Computed values

formula  space group  system  functional  remark  result  experiment
TiNbCN  P3m1  using the NbMoCN cell parameters  AM05  -  density of states within about 0.2 eV of the Fermi level 0.605 states/eV per atom; mean Fermi velocity 3.145 10⁵ m/s  -
gamma titanium aluminide  -  at 2 GPa  PBEsol  -  density of states within about 0.2 eV of the Fermi level 0.908 states/eV per atom; mean Fermi velocity 3.685 10⁵ m/s; shear modulus (Hill average) 73.14 GPa; Young's modulus (Hill average) 184.3 GPa; elastic constant C11 215.2 GPa; elastic constant C12 72.12 GPa  TiAl (γ, P4/mmm) at ambient pressure: shear modulus = 75.7 GPa (298 K), Young's modulus = 170 GPa (approximate value)
A15 Mo3Si  Pm-3n  -  PBEsol  doubtful  density of states within about 0.2 eV of the Fermi level 0.409 states/eV per atom  -
IrRuWTi  P4mm  using the TiWRuCu cell parameters  r2SCAN  -  density of states within about 0.2 eV of the Fermi level 1.004 states/eV per atom; mean Fermi velocity 2.917 10⁵ m/s; Drude plasma energy (mean over directions) 4.393 eV; Drude plasma energy (in the basal plane) 5.118 eV; Drude plasma energy (along c) 2.347 eV; resistivity times mean free path, ρλ (mean over directions) 9.729 10⁻¹⁶ Ω m²  -